Computed values

Q: What does SG4 give for neutral P on the As site (PAs) (site 1 of 2) in Sc6As3PS2 (C2/m, No. 12) (cell size N_atoms = 36)?
A: The density of states within about 0.4 eV of the Fermi energy is 0.306 states/eV per atom.

Task: estimate the r²SCAN+SOC result for the (100) surface of Ag5Al3 (C2/m) (4.6 Å film).
Answer: work function φ 4.22 eV

Q: What does r²SCAN give for the (001) face of Ir2NiGe4 (iridium nickel germanide) (C2/m, No. 12) (slab thickness = 11.1 Å)?
A: The density of states within about 0.2 eV of the Fermi energy is 0.473 states/eV per atom.

Task: estimate the HSE result for a neutral Nb vacancy (VNb) (4-fold site) in BaNb5O8 (barium niobium oxide) (P4/m, No. 83) (28-atom supercell, referenced to the pure elements) (remark: doubtful: it includes the strain energy of another functional's geometry).
Answer: defect formation energy 4.94 eV

Task: estimate the GGA-PBEsol result for In4AgLiSe6I2 (P1, No. 1).
Answer: average electron effective mass 0.16 m₀

Task: estimate the PET-MAD-S 1.6 (machine-learned potential) result for Mg2GaGe (magnesium gallium germanide) (P2_1/m, No. 11).
Answer: formation energy from the elements -0.18 eV per atom

Q: What does LDA give for the (101) face of intermetallic Ti4CuBi2 (I4/mcm, No. 140) (slab thickness = 8.7 Å)?
A: The density of states within about 0.2 eV of the Fermi energy is 1.420 states/eV per atom.

Task: estimate the MVS result for the (11-20) face of TlLaSeTe (R3m, No. 160) (slab thickness = 6.7 Å).
Answer: VBM depth below vacuum 4.41 eV